Simulation summary

We ran LDA+U on Ge8H24N6NiO4 in P-1 (remark: doubtful) and found that its directional harmonic mean hole mass ⟨1/mh*⟩⁻¹ is 2.560 m₀.